DFT results

Task: estimate the r2SCAN ΔSCF on r2SCAN+rVV10 geometries result for a surface Ru atom (bonded to H and 9 Ru; 1.2 Å below the adsorbate-free surface's top heavy atom) beside reacted SiH2(NMe2)2 (split into C4H12N2Si (on O and Ru) and 2 × H (on Ru)) on Ru(0001) slab with an ordered (2×2) overlayer of O adatoms in threefold hcp positions (¼ monolayer) (coverage 0.99 × 10¹⁴ cm⁻²) (remark: its lab check passed, but had no case like this; other products may be lower).
Answer: core-level Ru 3d5/2 binding energy (from the Fermi level, calibrated to one measured line) 279.46 eV, core-level Ru 3d5/2 binding-energy shift (relative to the substrate's own line) -0.53 eV, initial-state part of the Ru 3d5/2 shift (relative to the substrate's own line) -0.46 eV and final-state (screening) part of the Ru 3d5/2 shift (relative to the substrate's own line) -0.07 eV